formula, case, method, remark, "distance from the Co atom to its nearest neighbour, Te (charge -1) [Å]", displacement of the Co atom from the lattice site (charge -1) [Å]
tellurantimony (antimony telluride), Co_Sb center, DD-RSH-CAM, this charge state isn't settled, 2.84, 0.10